Simulation summary

According to PBE+D3(BJ), the AlBeB (110) surface [F-43m] (3.5 Å thick) (remark: doubtful) has a vacuum work function of 4.0 eV. At the SCAN level, In2AlGa3N6 [Cm] shows a V/N of 13 A^3/atom.